Simulation summary

| Compound | Symmetry | Method | Density of electronic states at εF [per eV per atom] |
|---|---|---|---|
| tetragonal TiMn₃Pd₁₂ | #123 | r2SCAN | 0.67 |
| orthorhombic LaEu₂Pt₃Pb₃ | #38 | r2SCAN | 0.93 |
| hexagonal Tb₃CuAl₃Ge₂ | #189 | r2SCAN | 0.38 |
| hexagonal SrIrGe | #194 | r2SCAN | 0.57 |